First-principles data

formula & space group & functional & V/N [Å³/atom] \\
\hline
ordered Ti$_{0.25}$Zr$_{0.75}$N & I4/mmm & r²SCAN & 11.5 \\